Calculated properties

Formula  System  Functional  Remark  Result
amorphous In-Ga-Zn oxide (In:Ga:Zn = 10:1:1)  O atom (bonded to 3 In and 1 Zn; 1.88 Å from the defect) at an O vacancy (charge +2; the missing O was bonded to 2 In, 1 Ga and 1 Zn; nearest metals Zn at 1.9 Å, In at 2.3 Å, In at 2.5 Å, Ga at 2.5 Å and Ga at 3.6 Å)  HSE06 on r²SCAN geometries  such values missed their lab check; a learned potential made the glass  ¹⁷O quadrupolar coupling constant C_Q -3.26 MHz
rock salt Al0.75Sc0.25N with La on 8.33% of the cation sites  stress-free, one quasi-random Al32Sc12La4N48 cell  HSE06 on r²SCAN+rVV10 geometries  not checked against measurements  ΔE_VBM with respect to the wurtzite phase (aligned at anion sites) 0.47 eV; shift of the conduction band minimum from its wurtzite-phase value, referenced to the anions -0.90 eV
freestanding Hf0.5Zr0.5O2 membrane with (110) faces and 4 cation layers, derived from the polar oIII polymorph (Pca2_1)  bare faces, alternately stacked Hf and Zr planes, polar direction parallel to c  r²SCAN+rVV10  not checked against measurements  surface stress along the 5.06 Å cell edge (tensile positive) -2.94 N/m; transverse surface stress (90° to the 5.06 Å cell axis, tensile > 0) 0.98 N/m; absolute off-diagonal component of the surface stress tensor, with one axis along the 5.06 Å cell edge 0.01 N/m
non-crystalline InGaZnO4 carrying 6.9 OH per nm² of surface  Al atom (in C4H10Al; bonded to 2 C, and to 2 O of the surface) of reacted AlEt3 (split into C4H10Al (on O) and C2H5 (on Ga)), coverage 0.86 × 10¹⁴ cm⁻²  PBEsol ΔSCF on r²SCAN+rVV10 geometries  its lab check passed, but had no case like this; one small patch, and a learned potential made the glass; the surface is metastable, as it has a lower form; its calibration, in a metal, may not carry over; other products may be lower  Al 2p3/2 BE (vs. E_vac of the adsorbate-free surface, one-point calibration to experiment) 77.70 eV